Simulation summary

Calculations on TaH$_6$C$_2$O$_2$Br$_3$ (No. 2) with r²SCAN+rVV10 yield a shortest H–C bond length of 1.09 Å, a shortest C–O bond length of 1.41 Å, a shortest Ta–O bond length of 1.82 Å and a shortest Ta–Br bond length of 2.49 Å.
With DFT-r2SCAN, we obtain for LaNi$_3$Pt$_2$ (No. 191) a shortest Ni–Pt bond length of 2.56 Å and a shortest La–Pt bond length of 3.00 Å.